Computed values

At the LDA level, Ga₂In (#139) shows an atomic volume of 20.1 Å^3/atom.

At the PET-OMAD-S (machine-learned potential) level, Ru₆NbTi₅ (#71) shows an atomic volume of 14.4 Å^3/atom.

According to r²SCAN, TaCu2Al5 (I4/mmm) (at 6 GPa) has an atomic volume of 13.8 Å^3/atom.

According to HSE, Zn₂HgSnS₄ (#121) has an atomic volume of 24.4 Å^3/atom.